DFT results

At the ωB97M-V//ωB97X-D3(BJ) level, gaseous Mo(MeCp)2 (name: bis(methylcyclopentadienyl)molybdenum) shows a change in cation energy upon geometry optimization from the neutral structure of -0.15 eV and an energy of the relaxed anion relative to the anion at the neutral geometry of 0.00 eV.